* gallium arsenide (GaAs), missing As atom (v_As), charge +2, spin 1/2, about C3v symmetry, nucleus: As with 4 Ga at 2.45 to 2.46 Å, 6.03 Å from the atom with the most spin, mean of 6 alike: HSE06 (remark: this charge is never the stable one; the isotropic part lacks core polarization; in a test radical the isotropic part was over 25% off the all-electron value) ⁷⁵As hyperfine principal component A1 (ordered by increasing magnitude) 14.7 MHz, ⁷⁵As A-tensor principal value (second largest in magnitude) 15.6 MHz, ⁷⁵As principal hyperfine coupling constant of largest magnitude 18.7 MHz